Calculated properties

| Crystal | Space group | Case | Theory | Remark | Result |
|---|---|---|---|---|---|
| gadolinium copper germanide GdCuGe | P6₃/mmc, #194 | - | DFT-PBEsol | without LO-TO splitting | highest-frequency Γ mode without LO–TO splitting 240 cm⁻¹ |
| Cd₂Pb₄Se₅Te | P3̄m1, #164 | neutral Cd monovacancy, supercell size: 36 atoms | DFT-HSE06 | - | computed widest band gap in the vicinity of the Fermi level 1.048 eV; computed electronic gap between occupied and empty levels 0.000 eV |
| titanium germanide Ti₃Ge₂ | P4/mbm, #127 | - | DFT-r2SCAN | - | unit cell dimension a 6.770 Å; unit-cell parameter c 3.497 Å; calculated density 5.986 g cm⁻³; average nearest-neighbor distance ⟨d_NN⟩ 2.580 Å; shortest nearest-neighbor distance 2.550 Å |
| CaLa4Zn5 | P4/mmm | (110) surface, 7.8 Å film | r2SCAN+SOC | - | vacuum work function 3.1 eV |
| Sc3RuAg2 | P4/mmm | (110) surface, 9.2 Å film | TASK | - | vacuum work function 3.3 eV |
| gold tin antimonide AuSn₂Sb | R3̄m, #166 | (112̄0) slab, film thickness 6.3 Å | HISS | doubtful: it includes the strain energy of another functional's geometry | E_surf 0.5 J/m² |
| titanium vanadium tin sulfide TiVSn₂S₈ | P2/m, #10 | atomically thin sheet, 2L | rVV10 | - | cleavage energy E_cl 0.3 J/m² |
| Pd₂ZnIn intermetallic | Fm3̄m, #225 | (110) slab, film thickness 4.4 Å | DFT-HSE06 | - | density of electronic states g(E) within roughly 0.2 eV on either side of the Fermi level 0.349 states/eV per atom |
| FeRuAl₆ intermetallic | Pmn2₁, #31 | - | DFT (LDA) | doubtful: it includes the strain energy of another functional's geometry | mixing energy relative to FeAl₃ and RuAl₃ in the P42/mnm structure 5.361 meV atom⁻¹ |
| CdIrSn₂ intermetallic | Cmcm, #63 | - | PET-MAD-S 1.6 (machine-learned potential) | - | V/N 21 A^3/atom |
| Ta₂CrMn₃ intermetallic | R3̄m, #166 | Mo incorporated on the Ta sublattice, 1/8 substitution | DFT-r2SCAN | doubtful | unit cell dimension a 4.961 Å; unit-cell parameter c 11.65 Å; mean distance between the dopant and its 16 nearest neighbours 2.893 Å; volume change per atom -0.440 % |
| palladium nickel germanide PdNiGe | P6̄2m, #189 | (101̄0) slab, film thickness 10.8 Å | HSE12s | - | vacuum work function 4.6 eV |
| CoSbO4 | C2/c | - | PET-OMat-S (machine-learned potential) | - | θ_D from the mean sound velocity 299.5 K |
| CaCu₂Zn₃ intermetallic | P6/mmm, #191 | - | DFT-PBEsol | - | density of electronic states g(E) within roughly 0.4 eV on either side of the Fermi level 0.436 states/eV per atom |
| CsIBr2 | R-3m | (10-10) surface, 11.1 Å film | DFT-HSE06 | - | computed energy band gap 3.0 eV |
| potassium strontium rhodium hydride KSrRhH₆ | F4̄3m, #216 | Pt incorporated on the Rh sublattice, 1/8 substitution | DFT-r2SCAN | - | energy of substitution 0.7 eV |